* SrCaSb (I4/mmm): MACE-MPA-0+D3(BJ) (machine-learned potential) mean atomic volume 33 Å³ per atom
* Mg3BN3 (P4/mmm): M06 calculated E_gap 2.4 eV
* Hf2VSe4Te2 (P3m1), on the lattice of Hf2SnSe4Te2: rVV10 DOS within ~0.2 eV of EF 0.420 states/eV per atom, DOS spin polarization near EF 71.78 %, maximum spin magnetic moment on a single atom 1.492 μB
* Pt2SSe3 (Cm), at 6 GPa: LDA calculated E_gap 0.0 eV
* Cs2SrCdCl6 (Fm-3m), -0.8% biaxial strain in the (110) plane: r²SCAN static k value 10
* LaHTeS (Pm): WC mean atomic volume 25 Å³ per atom
* TiAg2Ga (P63/mmc): PBEsol (remark: without LO-TO splitting) highest optical phonon frequency at Γ 223 1/cm
* CaLaCoCu (Amm2): HSE06 lowest zone-centre optic mode frequency (negative when imaginary) 32.48 1/cm